Calculated properties

Task: estimate the PBEsol ΔSCF on r2SCAN+rVV10 geometries result for a surface Cu atom (bonded to 9 Cu, and to Ti of the adsorbate; 0.2 Å below the adsorbate-free surface's top heavy atom) beside intact adsorbed TiBr4 on pristine Cu(111) (at a coverage of 1.14/nm²) (remark: its lab check passed, but had no case like this).
Answer: Cu 2p3/2 core-level binding energy (CLBE, Fermi-level reference, aligned to one measured peak) 933.21 eV and copper 2p3/2 core-electron binding energy shift (ΔCEBE) from the same level in the substrate 0.40 eV